We ran r2SCAN on the 11 non-hydroxyl O atoms (those within 4 Å of the defect) at interstitial H (charge +1; as a hydroxyl; nearest metals In at 2.6 Å, In at 2.6 Å, In at 2.8 Å, Ga at 2.8 Å and Ga at 3.0 Å) in amorphous In-Ga oxide (In:Ga = 2:1) (remark: not checked against measurements; a learned potential made the glass; without the cell's charged background, about 0.2 eV higher per unit of positive charge) and found that its average initial-state O 1s core-level binding energy shift relative to the same atoms in the defect-free structure is 0.13 eV.